Computed values

When La3RhAu [Cmcm] is calculated with r2SCAN, the reflectance at 450 nm is 40 %, the reflectance at 550 nm is 50 %, the reflectance at 633 nm is 60 % and the reflectance at 650 nm is 61 %.